DFT results

With r2SCAN, we obtain for Zn3SSe2 in I-4m2 (+1.6% biaxial strain in the (001) plane) an a-axis length of 4.003 angstrom, a cell length c of 16.38 angstrom, a ρ of 4.885 g/cm^3, a ⟨dNN⟩ of 2.410 angstrom, a shortest S–X distance (X in the first shell) of 2.369 angstrom and a longest S bond length in the first coordination shell of 2.369 angstrom.
With DD-r2SCANH, we obtain for HfSn3S8 in R-3m a theoretical direct gap Eg,dir of 1.994 eV.
With SevenNet-0 (machine-learned potential), we obtain for MgSSe5Zn5 in Cm a lowest zone-center optical phonon frequency (negative if imaginary) of -44.93 cm⁻¹.
Calculations on C4MoTi6Zr in R3m with HSE03+SOC yield a theoretical electronic band gap of 0.0 eV.
With PBEsol+DMFT, we obtain for GeLaPRu2 in I4mm (ε_biax = +1% in the (001) plane) a maximum dynamically screened moment of a d shell in the paramagnetic state of 0.000 μ_B, a largest equal-time local magnetic moment of any d shell of 1.457 μ_B and a ratio of the quasiparticle effective mass to the band mass of 1.072.
Calculations on AlSiTa in Fdd2 with optB88-vdW yield an atomic volume of 16 Å³ per atom.
Calculations on Au2Cu2ScSn in Imm2 with r2SCAN+SOC yield a ΔEf of -0.3 eV atom⁻¹.
With PET-OMAD-S (machine-learned potential), we obtain for ordered In0.5Ga0.5Sb in P4/nmm (remark: doubtful: the cell is unstable against strain in DFT) a polycrystalline shear modulus in the Voigt-Reuss-Hill approximation of 16.07 GPa, a modulus of elasticity (Hill average) of 43.23 GPa, an elastic stiffness constant C11 of 61.05 GPa, an elastic stiffness constant C12 of 42.21 GPa, an elastic stiffness constant C13 of 31.79 GPa and an elastic stiffness constant C33 of 85.57 GPa.
With PBEsol, we obtain for Al3Ga3P2Sb4 in P3m1 a polycrystalline shear modulus in the Voigt-Reuss-Hill approximation of 32.17 GPa, a modulus of elasticity (Hill average) of 81.77 GPa, an elastic stiffness constant C11 of 104.3 GPa, an elastic stiffness constant C12 of 40.23 GPa, an elastic stiffness constant C13 of 29.29 GPa and an elastic stiffness constant C33 of 129.7 GPa.
With mBEEF, we obtain for Ca3Fe2O9Pb in P-3m1 (lattice parameters set to Ba3Fe2PbO9 values) a mean density of states in a window of roughly ±0.4 eV centred on EF of 0.136 states/eV per atom, a spin polarization ratio near the Fermi energy of 51.97 % and a highest spin moment of any atom of 3.466 μ_B.
With PBEsol, we obtain for ordered In0.2Al0.8P in I-4 an elastic stiffness constant C13 of 63.62 GPa, an elastic stiffness constant C33 of 121.3 GPa, an elastic stiffness constant C44 of 55.86 GPa, an isotropic Poisson ratio (VRH) of 0.280, a theoretical Vickers hardness (Hv, empirical model) of 6.455 GPa and a polycrystalline longitudinal sound velocity of 6.892 km/s.
With GFN1-xTB (tight binding), we obtain for AlAs3Ga3P in Pmm2 (ε_biax = -3% in the (001) plane) an elastic strain energy of 12.36 meV atom⁻¹ and an average in-plane normal stress (+ tensile, − compressive) of -3.029 GPa.
With SevenNet-l3i5 (machine-learned potential), we obtain for Cd5OSe4 in I-4m2 (on the lattice of Cd5OS4) (remark: without LO-TO splitting) a highest-frequency Γ mode without LO–TO splitting of 384 cm⁻¹.
With HSE06, we obtain for PdCl4 in I41md an atomic volume of 24 Å³ per atom.
Calculations on Cu2RhTi in P4/mmm with SG4 yield a mean density of states in a window of roughly ±0.2 eV centred on EF of 0.966 states/eV per atom and an average band velocity magnitude at EF of 2.292 10⁵ m/s.
With r2SCAN, we obtain for GeSi2 in P3m1 (+2.4% [0001] uniaxial strain) an atomic volume of 21 Å³ per atom.
With HSE06, we obtain for Pb4SnTe5 in C2/m a theoretical electronic band gap of 0.9 eV. Experiment gives Pb0.8Sn0.2Te (alloy, Fm-3m) a band gap of 0.21 eV (300 K, p-type, near-surface region, from extrapolation of capacitance curve, electrolyte capacitance-voltage).
With HSE06, we obtain for HgMg3Pb2S6 in P3m1 (lattice parameters set to Mg3Cd2HgS6 values) a theoretical direct gap Eg,dir of 2.030 eV.
With r2SCAN, we obtain for Mo7Rh in P4/mmm an atomic volume of 15 Å³ per atom.
With MACE-MPA-0 (machine-learned potential), we obtain for BaLa2YRu in P4/mmm an atomic volume of 36 Å³ per atom.
Calculations on CdMg2Te4Zn in P-4m2 ((110) biaxial strain, ε∥ = +3%, ε⊥ = 0) with PBEsol (remark: without LO-TO splitting) yield a highest-frequency Γ mode without LO–TO splitting of 270 cm⁻¹.
With r2SCANh, we obtain for rhombohedral AlBiO3 a theoretical electronic band gap of 4.1 eV.
Calculations on CaMgP4Si2 in I-4 with r2SCAN yield a total (electronic + ionic) dielectric constant of 14.
Calculations on B4In2N3P3 in C222 with PBEsol yield an atomic volume of 12 Å³ per atom.
With HSE06, we obtain for BaO8S2Sr in R-3 an atomic volume of 15 Å³ per atom.
With HSE06, we obtain for Ag2CuAsSe4 in I-4 a theoretical electronic band gap of 0.7 eV.
Calculations on Al2AsCuS2 in I-4m2 with PBEsol yield a ΔEf of -0.7 eV atom⁻¹.
With HSE06, we obtain for AgBrCs2 in R3m (lattice parameters set to Cs2AgCl values) a theoretical direct gap Eg,dir of 2.281 eV.
Calculations on P2PbZn in I-42d (ε_biax = +3% in the (001) plane) with PET-OMat-S+D3(BJ) (machine-learned potential) yield an atomic volume of 24 Å³ per atom.
With PET-MAD-S 1.6 (machine-learned potential), we obtain for YAlO3 in R-3c (+1.2% biaxial strain in the (0001) plane) an elastic strain energy of 4.576 meV atom⁻¹ and an average in-plane normal stress (+ tensile, − compressive) of 5.901 GPa.
With HSE06, we obtain for stannite-type Ag2GeS4Zn a theoretical direct gap Eg,dir of 1.729 eV, a reciprocal of the direction-averaged inverse hole effective mass of 0.452 m_0, a polycrystalline shear modulus in the Voigt-Reuss-Hill approximation of 22.32 GPa, a modulus of elasticity (Hill average) of 59.75 GPa, an elastic stiffness constant C11 of 76.43 GPa and an elastic stiffness constant C12 of 52.65 GPa. When it is measured, the band gap is 2.5 eV (tetragonal).
With PBEsol, we obtain for Ac3Cs2KTe6 in C2/m an atomic volume of 43 Å³ per atom.